DFT results

With PBEsol, we obtain for rhombohedral AlB3As4 (space group R3m, rhombohedral) a bulk modulus B0 of 109 GPa.

With PBEsol, we obtain for tetragonal TaAgPtPd (space group I-4m2, tetragonal) a bulk modulus B0 of 230 GPa.

Calculations on tetragonal MoNiCu (space group I4mm, tetragonal) with PBEsol yield a bulk modulus B0 of 224 GPa.

With GAM, we obtain for tetragonal K2NaOBr (space group P4/mmm, tetragonal) a bulk modulus B0 of 22 GPa.

With PET-OMat-S (machine-learned potential), we obtain for TaPt (space group P4/nmm) a bulk modulus B0 of 226 GPa.

Calculations on hexagonal LaCdSi (space group P6_3/mmc, hexagonal) with PET-OMat-S (machine-learned potential) yield a bulk modulus B0 of 61 GPa.

Calculations on tetragonal AlAs (space group P4_2/mnm, tetragonal) with PET-OMAD-S (machine-learned potential) yield a bulk modulus B0 of 62 GPa. Experimentally, AlAs (zincblende, F-43m) has a bulk modulus of 77 GPa.

Calculations on NbVTa2 (space group Fm-3m) with PBEsol yield a bulk modulus B0 of 197 GPa.

Calculations on Cd2HgZnTe4 (space group Amm2) with Stillinger-Weber (force field) yield a bulk modulus B0 of 45 GPa.

With PET-MAD-S 1.6 (machine-learned potential), we obtain for trigonal VTa4NbC6 (space group P3m1, trigonal) a bulk modulus B0 of 243 GPa.

With r2SCAN, we obtain for cubic Nb6IrPt (space group Pm-3, cubic) a bulk modulus B0 of 227 GPa.

With PBEsol, we obtain for monoclinic Mg5AsP7 (space group Cm, monoclinic) a bulk modulus B0 of 66 GPa.